First-principles data

Compound  Space group  Functional  Remark  Result
TeSeO₄  C222₁  AM05  -  polycrystalline shear modulus in the Voigt-Reuss-Hill approximation 16.92 GPa; VRH Young's modulus 42.06 GPa; highest Γ-point phonon frequency of the simulation cell 781.1 cm⁻¹; polycrystalline Poisson's ratio ν (Hill average) 0.243; polycrystalline longitudinal elastic wave velocity v_l 3.111 km/s; polycrystalline transverse sound velocity 1.813 km/s
CuAg₃Cd₂Si₂S₄Te₄  C2  PET-OMAD-S+D3(BJ) (machine-learned potential)  -  polycrystalline shear modulus in the Voigt-Reuss-Hill approximation 16.18 GPa; VRH Young's modulus 44.56 GPa; highest Γ-point phonon frequency of the simulation cell 467.1 cm⁻¹; mixing energy relative to Cu₂CdSiS₂Te₂ and Ag₂CdSiS₂Te₂ in the Fmm2 structure 2.472 meV atom⁻¹; polycrystalline Poisson's ratio ν (Hill average) 0.377; polycrystalline longitudinal elastic wave velocity v_l 3.811 km/s
La₄Bi₃Te  I4/mmm  MACE-MPA-0 (machine-learned potential)  -  polycrystalline shear modulus in the Voigt-Reuss-Hill approximation 27.84 GPa; VRH Young's modulus 70.21 GPa; elastic stiffness c11 117.3 GPa; elastic stiffness c12 15.03 GPa; elastic stiffness c13 14.83 GPa; elastic stiffness c33 116.8 GPa
BaPd₂Au₄  I4/mmm  PET-MAD-S 1.6 (machine-learned potential)  -  polycrystalline shear modulus in the Voigt-Reuss-Hill approximation 25.43 GPa; VRH Young's modulus 70.35 GPa; elastic stiffness c11 129.2 GPa; elastic stiffness c12 103.8 GPa; elastic stiffness c13 68.33 GPa; elastic stiffness c33 163.9 GPa
Ca2Fe2P2CN  Imma  PET-OMat-S (machine-learned potential)  -  polycrystalline shear modulus in the Voigt-Reuss-Hill approximation 70.03 GPa; VRH Young's modulus 175.7 GPa; highest Γ-point phonon frequency of the simulation cell 941.9 cm⁻¹; mixing energy relative to CaFePN and CaFePC in the P4/nmm structure -1.964 meV atom⁻¹; polycrystalline Poisson's ratio ν (Hill average) 0.255; polycrystalline longitudinal elastic wave velocity v_l 7.159 km/s
Mg₂Sc₂Ag₃  R3̄m  PET-OMat-S (machine-learned potential)  -  polycrystalline shear modulus in the Voigt-Reuss-Hill approximation 19.86 GPa; VRH Young's modulus 53.44 GPa; elastic stiffness c11 100.4 GPa; elastic stiffness c12 59.23 GPa; elastic stiffness c13 34.74 GPa; elastic stiffness c33 74.69 GPa
MgCd₃Te₂Se₂  Cmm2  MACE-MPA-0+D3(BJ) (machine-learned potential)  -  polycrystalline shear modulus in the Voigt-Reuss-Hill approximation 12.24 GPa; VRH Young's modulus 33.47 GPa; highest Γ-point phonon frequency of the simulation cell 267.8 cm⁻¹; mixing energy relative to MgCd₃Te₄ and MgCd₃Se₄ in the P4̄3m structure 12.89 meV atom⁻¹; polycrystalline Poisson's ratio ν (Hill average) 0.367; polycrystalline longitudinal elastic wave velocity v_l 3.367 km/s
AlInGa₂PSb₃  Pm  MACE-MPA-0 (machine-learned potential)  -  polycrystalline shear modulus in the Voigt-Reuss-Hill approximation 23.95 GPa; VRH Young's modulus 61.83 GPa; highest Γ-point phonon frequency of the simulation cell 369.9 cm⁻¹; mixing energy relative to In₂Ga₂PSb₃ and Al₂Ga₂PSb₃ in the Amm2 structure 7.749 meV atom⁻¹; polycrystalline Poisson's ratio ν (Hill average) 0.291; estimated Vickers hardness (empirical correlation) 3.617 GPa
HfZr3Ni4Au2  Amm2  PET-OMat-S (machine-learned potential)  -  polycrystalline shear modulus in the Voigt-Reuss-Hill approximation 56.77 GPa; VRH Young's modulus 151.4 GPa; highest Γ-point phonon frequency of the simulation cell 255.6 cm⁻¹; mixing energy relative to Hf₂Ni₂Au and Zr₂Ni₂Au in the P4/mbm structure 1.208 meV atom⁻¹; polycrystalline Poisson's ratio ν (Hill average) 0.333; polycrystalline longitudinal elastic wave velocity v_l 4.558 km/s
Mo₃GaB₃  Imm2  SevenNet-0 (machine-learned potential)  -  polycrystalline shear modulus in the Voigt-Reuss-Hill approximation 52.86 GPa; VRH Young's modulus 146.8 GPa; highest Γ-point phonon frequency of the simulation cell 685.3 cm⁻¹; polycrystalline Poisson's ratio ν (Hill average) 0.388; polycrystalline longitudinal elastic wave velocity v_l 6.016 km/s; polycrystalline transverse sound velocity 2.573 km/s
TaTi₂Fe  Ama2  EAM (force field)  doubtful: it relaxed to a cell whose proportions differ from the given one's by over 8%  polycrystalline shear modulus in the Voigt-Reuss-Hill approximation 44.62 GPa; VRH Young's modulus 121.4 GPa; highest Γ-point phonon frequency of the simulation cell 457.4 cm⁻¹; mixing energy relative to Ta₃Fe and Ti₃Fe in the Pm3̄n structure 79.2 meV atom⁻¹; polycrystalline Poisson's ratio ν (Hill average) 0.360; polycrystalline longitudinal elastic wave velocity v_l 4.918 km/s
BaMnIrAs2  I-4m2  SevenNet-0 (machine-learned potential)  not the ground state  polycrystalline shear modulus in the Voigt-Reuss-Hill approximation 20.91 GPa; VRH Young's modulus 55.65 GPa; elastic stiffness c11 100.1 GPa; elastic stiffness c12 43.21 GPa; elastic stiffness c13 38.17 GPa; elastic stiffness c33 65.71 GPa
Mg4Rh5Zn  P4/mmm  PET-OMAD-S (machine-learned potential)  -  polycrystalline shear modulus in the Voigt-Reuss-Hill approximation 66.39 GPa; VRH Young's modulus 170.4 GPa; elastic stiffness c11 192.3 GPa; elastic stiffness c12 101.7 GPa; elastic stiffness c13 100.6 GPa; elastic stiffness c33 188.0 GPa
AuAlS₂  C2/c  PET-MAD-S 1.6 (machine-learned potential)  -  polycrystalline shear modulus in the Voigt-Reuss-Hill approximation 41.31 GPa; VRH Young's modulus 106.5 GPa; polycrystalline Poisson's ratio ν (Hill average) 0.288; polycrystalline longitudinal elastic wave velocity v_l 4.696 km/s; polycrystalline transverse sound velocity 2.561 km/s; θ_D^el 318.8 K
MgHg₂ZnS₄  R3m  SevenNet-l3i5 (machine-learned potential)  -  polycrystalline shear modulus in the Voigt-Reuss-Hill approximation 16.33 GPa; VRH Young's modulus 44.32 GPa; elastic stiffness c11 75.89 GPa; elastic stiffness c12 40.79 GPa; elastic stiffness c13 35.81 GPa; elastic stiffness c33 89.70 GPa
LaYZn₄Ga₄  Cmmm  PET-OMat-S (machine-learned potential)  -  polycrystalline shear modulus in the Voigt-Reuss-Hill approximation 34.32 GPa; VRH Young's modulus 88.77 GPa; highest Γ-point phonon frequency of the simulation cell 244.9 cm⁻¹; mixing energy relative to YZn₂Ga₂ and LaZn₂Ga₂ in the I4/mmm structure 3.194 meV atom⁻¹; polycrystalline Poisson's ratio ν (Hill average) 0.293; polycrystalline longitudinal elastic wave velocity v_l 4.220 km/s
TiPtAuCu  I-4m2  EAM (force field)  -  polycrystalline shear modulus in the Voigt-Reuss-Hill approximation 42.23 GPa; VRH Young's modulus 117.0 GPa; elastic stiffness c11 197.2 GPa; elastic stiffness c12 159.9 GPa; elastic stiffness c13 153.0 GPa; elastic stiffness c33 200.1 GPa
Y₂Ge₃N₄O₃  P4̄2₁m  MACE-MPA-0 (machine-learned potential)  -  polycrystalline shear modulus in the Voigt-Reuss-Hill approximation 65.35 GPa; VRH Young's modulus 168.8 GPa; elastic stiffness c11 227.2 GPa; elastic stiffness c12 114.6 GPa; elastic stiffness c13 76.73 GPa; elastic stiffness c33 229.0 GPa
3C-germanium carbide  -  PET-OMAD-S (machine-learned potential)  -  polycrystalline shear modulus in the Voigt-Reuss-Hill approximation 141.7 GPa; VRH Young's modulus 335.8 GPa; ΔE_mix vs. Fd3̄m C and Fd3̄m Ge 363.3 meV atom⁻¹; polycrystalline Poisson's ratio ν (Hill average) 0.185; polycrystalline longitudinal elastic wave velocity v_l 7.872 km/s; polycrystalline transverse sound velocity 4.896 km/s
HfZr₂S₅Te  P1  PET-OMat-S+D3(BJ) (machine-learned potential)  -  polycrystalline shear modulus in the Voigt-Reuss-Hill approximation 25.53 GPa; VRH Young's modulus 61.41 GPa; highest Γ-point phonon frequency of the simulation cell 313.7 cm⁻¹; mixing energy relative to Hf₃S₅Te and Zr₃S₅Te in the R3 structure 0.186 meV atom⁻¹; polycrystalline Poisson's ratio ν (Hill average) 0.203
MgGeSbAs  I212121  r2SCAN meta-GGA  -  polycrystalline shear modulus in the Voigt-Reuss-Hill approximation 24.62 GPa; VRH Young's modulus 63.62 GPa; polycrystalline Poisson's ratio ν (Hill average) 0.292; polycrystalline longitudinal elastic wave velocity v_l 4.376 km/s; polycrystalline transverse sound velocity 2.372 km/s; θ_D^el 259.9 K
In2Ga2S3Se3  C2  PET-OMAD-S (machine-learned potential)  -  polycrystalline shear modulus in the Voigt-Reuss-Hill approximation 19.67 GPa; VRH Young's modulus 54.11 GPa; polycrystalline Poisson's ratio ν (Hill average) 0.376; polycrystalline longitudinal elastic wave velocity v_l 4.283 km/s; polycrystalline transverse sound velocity 1.911 km/s; θ_D^el 230.3 K
Pd3NiGe8  C2  PET-OMat-S (machine-learned potential)  -  polycrystalline shear modulus in the Voigt-Reuss-Hill approximation 28.06 GPa; VRH Young's modulus 77.39 GPa; highest Γ-point phonon frequency of the simulation cell 227.4 cm⁻¹; polycrystalline Poisson's ratio ν (Hill average) 0.379; polycrystalline longitudinal elastic wave velocity v_l 4.336 km/s; polycrystalline transverse sound velocity 1.913 km/s
Zr₃NbAl₂C₂  P3m1  PET-OMAD-S (machine-learned potential)  -  polycrystalline shear modulus in the Voigt-Reuss-Hill approximation 83.81 GPa; VRH Young's modulus 204.9 GPa; elastic stiffness c11 231.6 GPa; elastic stiffness c12 68.13 GPa; elastic stiffness c13 72.83 GPa; elastic stiffness c33 217.9 GPa
Ta₄Co₃IrGe₄  R3m  MACE-MPA-0 (machine-learned potential)  -  polycrystalline shear modulus in the Voigt-Reuss-Hill approximation 48.79 GPa; VRH Young's modulus 132.2 GPa; highest Γ-point phonon frequency of the simulation cell 202.2 cm⁻¹; mixing energy relative to TaCoGe and TaIrGe in the P4̄3m structure 17.05 meV atom⁻¹; polycrystalline Poisson's ratio ν (Hill average) 0.354; polycrystalline longitudinal elastic wave velocity v_l 4.354 km/s
Zr2Mo3Si4  P21/c  MACE-MPA-0 (machine-learned potential)  -  polycrystalline shear modulus in the Voigt-Reuss-Hill approximation 97.11 GPa; VRH Young's modulus 247.9 GPa; polycrystalline Poisson's ratio ν (Hill average) 0.276; polycrystalline longitudinal elastic wave velocity v_l 6.822 km/s; polycrystalline transverse sound velocity 3.793 km/s; θ_D^el 499.9 K
Pt₃SnSeS₇  Cm  PET-OMat-S+D3(BJ) (machine-learned potential)  doubtful: it relaxed to a cell whose proportions differ from the given one's by over 8%  polycrystalline shear modulus in the Voigt-Reuss-Hill approximation 36.41 GPa; VRH Young's modulus 89.95 GPa; polycrystalline Poisson's ratio ν (Hill average) 0.235
Pt₇Cu₂  P3̄1m  PET-OMAD-S (machine-learned potential)  -  polycrystalline shear modulus in the Voigt-Reuss-Hill approximation 72.15 GPa; VRH Young's modulus 196.9 GPa; elastic stiffness c11 379.1 GPa; elastic stiffness c12 194.3 GPa; elastic stiffness c13 171.0 GPa; elastic stiffness c33 351.8 GPa
FrAgSnCl₂F₄  C2  HSE06 hybrid DFT  -  polycrystalline shear modulus in the Voigt-Reuss-Hill approximation 5.43 GPa; VRH Young's modulus 14.37 GPa; mixing energy relative to FrAgSnF₆ and FrAgSnCl₆ in the P312 structure -13.19 meV atom⁻¹; polycrystalline Poisson's ratio ν (Hill average) 0.323; polycrystalline longitudinal elastic wave velocity v_l 2.243 km/s; polycrystalline transverse sound velocity 1.148 km/s
BaGeAsP  I2₁2₁2₁  DFT (PBEsol)  -  polycrystalline shear modulus in the Voigt-Reuss-Hill approximation 20.55 GPa; VRH Young's modulus 53.80 GPa; highest Γ-point phonon frequency of the simulation cell 360.9 cm⁻¹; mixing energy relative to BaGeP₂ and BaGeAs₂ in the I4̄2d structure 5.869 meV atom⁻¹; polycrystalline Poisson's ratio ν (Hill average) 0.309; polycrystalline longitudinal elastic wave velocity v_l 3.874 km/s
ZrMnPt₂  I4/mmm  PET-OMat-S (machine-learned potential)  -  polycrystalline shear modulus in the Voigt-Reuss-Hill approximation 61.91 GPa; VRH Young's modulus 160.0 GPa; elastic stiffness c11 161.4 GPa; elastic stiffness c12 86.22 GPa; elastic stiffness c13 115.1 GPa; elastic stiffness c33 247.0 GPa
Sr₂CoVO₆  Fm3̄m  PET-OMat-S (machine-learned potential)  -  polycrystalline shear modulus in the Voigt-Reuss-Hill approximation 94.39 GPa; VRH Young's modulus 235.1 GPa; elastic stiffness c11 253.6 GPa; elastic stiffness c12 104.0 GPa; elastic stiffness c44 110.3 GPa; polycrystalline Poisson's ratio ν (Hill average) 0.245